Calculated properties

| compound | symmetry | theory | remark | energy of formation [eV per atom] |
|---|---|---|---|---|
| GaAl5Sb2As4 | Pmm2 | DFT (r2SCAN) | - | -0.47 |
| monoclinic Ta<sub>2</sub>GaBiSe<sub>8</sub> | P2 | optB88-vdW | doubtful: it includes the strain energy of another functional's geometry | -0.54 |
| Ta2NbSb | Ama2 | MACE-MPA-0 (machine-learned potential) | - | -0.17 |
| MnCoAs | Pmm2 | PET-OMat-S (machine-learned potential) | - | -0.17 |
| rhombohedral Al<sub>4</sub>In<sub>4</sub>As<sub>3</sub>PSb<sub>4</sub> | R3m | DFT (PBE) | - | -0.22 |
| tetragonal Hf<sub>2</sub>CN | P4/mmm | DFT (PBE) | doubtful: it includes the strain energy of another functional's geometry | -1.55 |
| trigonal Zn<sub>5</sub>MgO<sub>6</sub> | P-3m1 | DFT (PBE) | - | -1.51 |
| orthorhombic Ta<sub>3</sub>CN<sub>2</sub> | Amm2 | DFT (PBE) | - | -0.90 |